Computed values

## Mg2Zn2TeS3 in Cm
SevenNet-0 (machine-learned potential) results
lowest optical phonon at the zone centre (negative if imaginary): 55.37 cm⁻¹